{"formula": "Cl replacing W at the (112)[1-10] STGB in C11b WSi2", "case": "one solute atom per 0.82 nm²", "xc": "RPBE", "remark": "not checked against measurements; the solute relaxes over 1 Å off that site", "ΔE_seg for the lowest-energy segregation site, bulk WSi2 substitutional reference (negative = attractive) [eV]": -1.77}
{"formula": "W-site Si at the commensurate tetragonal WSi2(110)/TiN(111) heterointerface, Ti-terminated on the TiN side", "case": "substituting on the most compressed W site, one antisite atom per 0.71 nm², matched at 4:9 surface cells, rotated by 0.2°, TiN strained by 1.2% and 0.4%", "xc": "r²SCAN", "remark": "not checked against measurements; an idealized interface, with no sites tried inside the TiN", "E_seg relative to a substitutional site in bulk WSi2 (negative if bound) [eV]": -0.82}
{"formula": "S substituting for W at the coincidence interface of tetragonal WSi2(110) with Si-terminated 3C-SiC(111)", "case": "substituting for W 0.6 Å from the interface plane, one solute atom per 0.71 nm², matched at 4:9 surface cells, rotated by 0.2°, SiC strained by -1.7% and -2.5%", "xc": "r²SCAN", "remark": "not checked against measurements; an idealized interface, with no sites tried inside the SiC; the solute relaxes over 1 Å off that site", "E_seg relative to a substitutional site in bulk WSi2 (negative if bound) [eV]": -3.22}